Q: What does r2SCAN give for HfCuZn2 (space group Cmcm)?
A: The width of the energy range where the principal components of Re ε differ in sign is 0.00 eV and the ⟨ε2^inter⟩ (800–2500 nm) is 32.

Q: What does r2SCAN+rVV10 give for orthorhombic Cs2ZrAg2Po4 (space group C222)?
A: The V/N is 38.2 Å^3/atom.